First-principles data

| formula | symmetry | case | theory | net spin moment of the cell [μB] | largest spin moment on one atom [μB] |
|---|---|---|---|---|---|
| RaHN | I4mm | C substituting for N, 1 in 8 | rSCAN | 1 | 0.391 |